Crystal	Case	Method	Remark	Result
MoO2(CH3)F/Mo(110)	-	r²SCAN+rVV10//rev-vdW-DF2	the same calculation in rev-vdW-DF2 missed its lab check	ΔEf (vs. Mo(s), CH4(g), HF(g), H2O(g), H2(g)) -3.38 eV
O-site vacancy in an amorphous InGaZnO4 model cooled at 3 K/ps	mean over 3 sites with 3 In around the O site, Fermi level at the conduction band minimum, against ½O2	DFT-HSE06	a learned potential made the glass; not checked against measurements	formation energy at charge +2 3.47 eV
B(ads) on Ru(0001)	-	RPBE//rev-vdW-DF2	the same calculation in rev-vdW-DF2 missed its lab check	E_form using BH3 gas and H2 gas as references -0.88 eV
SiH2F/Ir(111)	-	r²SCAN+rVV10//rev-vdW-DF2	the same calculation in rev-vdW-DF2 missed its lab check	formation energy relative to HF(g), SiH4(g) and H2(g) -2.59 eV